Sc3Mg2 (P4/mmm) / r2SCAN meta-GGA / V/N: 23.7 Å³/atom
monoclinic TiCuTlSe3 (P21/m) / r2SCAN meta-GGA / V/N: 23.2 Å³/atom
hexagonal GaAgCuMg3Y3 (P-6) / r2SCAN meta-GGA / V/N: 22.5 Å³/atom
monoclinic FeMgF5 (P21/c) / r2SCAN+U / V/N: 12.2 Å³/atom
trigonal Am6NiSi2S14 (P3) / r2SCAN meta-GGA / V/N: 21.6 Å³/atom
trigonal RhPtMnO6 (P-31c) / r2SCAN meta-GGA / V/N: 9.9 Å³/atom
tetragonal Ba4SiSb4 (P42/nmc) / r2SCAN+rVV10 / V/N: 39.0 Å³/atom
orthorhombic FeMo3Nb4 (Pmmm) / r2SCAN meta-GGA / V/N: 16.2 Å³/atom
cubic AlY7 (Fm-3m) / r2SCAN meta-GGA / V/N: 30.8 Å³/atom
InSnICl2 (P1) / r2SCAN+rVV10 / V/N: 33.5 Å³/atom
monoclinic Sn2PaLi3Se6 (C2/m) / r2SCAN meta-GGA / V/N: 24.4 Å³/atom
orthorhombic In5Ca (Cmmm) / r2SCAN meta-GGA / V/N: 26.1 Å³/atom
Mg14HfZn (P-6m2) / r2SCAN meta-GGA / V/N: 21.7 Å³/atom
hexagonal Sn2Ga3RhLa3 (P-62m) / r2SCAN meta-GGA / V/N: 24.9 Å³/atom
orthorhombic TiMgCs2Te4 (Fddd) / r2SCAN+rVV10 / V/N: 41.2 Å³/atom
monoclinic P4O6Se (P21/c) / r2SCAN+rVV10 / V/N: 16.0 Å³/atom
trigonal ordered NiSe0.5S1.5 (P-3m1) / r2SCAN+rVV10 / V/N: 16.2 Å³/atom
monoclinic Mo2W5V4 (C2/m) / r2SCAN meta-GGA / V/N: 14.9 Å³/atom
tetragonal CuPt4Mg2Si3 (P-4m2) / r2SCAN meta-GGA / V/N: 16.2 Å³/atom
tetragonal GaIn4RhY (P4/mmm) / r2SCAN meta-GGA / V/N: 21.9 Å³/atom
hexagonal Ir5Fe (P-62m) / r2SCAN meta-GGA / V/N: 13.9 Å³/atom
rhombohedral Mn9Nb2Zr (R-3m) / r2SCAN meta-GGA / V/N: 14.9 Å³/atom
orthorhombic Zn2Au3Ag2 (Immm) / r2SCAN meta-GGA / V/N: 16.7 Å³/atom
tetragonal Co2Y3B2N3 (I4/mmm) / r2SCAN meta-GGA / V/N: 11.9 Å³/atom
Mg3Au4Al (P4/mmm) / r2SCAN meta-GGA / V/N: 17.1 Å³/atom
monoclinic In7Ag4Sr3 (C2/m) / r2SCAN meta-GGA / V/N: 25.5 Å³/atom
trigonal RuMnBaO6 (P312) / r2SCAN+U / V/N: 14.3 Å³/atom
tetragonal Ag3SrBa2 (P4/mmm) / r2SCAN meta-GGA / V/N: 32.5 Å³/atom
C10H18CuN6S2 (P-1) / r2SCAN+rVV10 / V/N: 9.1 Å³/atom
orthorhombic CuYbPbSe3 (Cmcm) / r2SCAN meta-GGA / V/N: 24.1 Å³/atom
rhombohedral RhYH6 (R-3m) / r2SCAN meta-GGA / V/N: 8.2 Å³/atom
triclinic GaPOSe3 (P1) / r2SCAN meta-GGA / V/N: 24.3 Å³/atom